Computed values

Task: estimate the r²SCAN result for Cu$_{5}$O$_{3}$ (P-3m1, #164).
Answer: net magnetization 0.12 μ_B/atom